Simulation summary

Task: estimate the rev-vdW-DF2 result for trigonal zirconium molybdate [No. 164] (-2% uniaxial strain along [11-20]).
Answer: length of lattice vector a 5.920 angstrom, c-axis lattice parameter 5.926 angstrom, density ρ 3.847 g/cm^3, average nearest-neighbor distance 1.793 angstrom, shortest Mo–X distance (X in the first shell) 1.716 angstrom and maximum distance from Mo to its first-shell neighbors 1.799 angstrom
When unstrained ZrMo2O8 (phase not stated) is measured, the density is 3.9 g/cm³.

Task: estimate the r2SCAN+D3(BJ) result for rhombohedral Pd3Se5Te [No. 146] (on the lattice of Pt3TeSe5).
Answer: average nearest-neighbor distance 2.547 angstrom and ⟨dNN⟩ (Pd site, 6-fold coordination) 2.558 angstrom